DFT results

compound & symmetry & functional & result \\
\hline
SrP15 & P-1 & r2SCAN+rVV10 & elastic constant C24 14.0 GPa; elastic constant C25 -4.1 GPa; elastic constant C26 43.9 GPa; elastic constant C34 -0.7 GPa; elastic constant C35 4.1 GPa; elastic constant C36 2.1 GPa \\
NiCrO4·H2O & C2/c, no. 15 & HSE06 hybrid DFT & size of the largest magnetic moment inside any nickel atomic sphere 1.69 Bohr magnetons \\
CsNiUS3 & Cmcm, no. 63 & r2SCAN+rVV10 & magnitude of the Ni spin magnetic moment with spin-orbit coupling 0.66 Bohr magnetons; magnitude of the U spin magnetic moment with spin-orbit coupling 1.55 Bohr magnetons; total ms (with SOC) 0.91 μB per formula unit \\
SrCuAs2O7 & P21/c & r2SCAN+U & calculated band gap 2.7 eV \\